amorphous In-Ga-Zn oxide (In:Ga:Zn = 2:1:3), 12 Ga atoms, defect-free, quenched sample 4
functional: r²SCAN
remark: not checked against measurements; a learned potential made the glass
standard deviation of the initial-state Ga 1s core-level shift across atoms: 0.19 eV
lowest initial-state Ga 1s BE shift relative to the site average: -0.47 eV
highest Ga 1s binding energy shift from the atoms' average in the initial-state approximation: 0.26 eV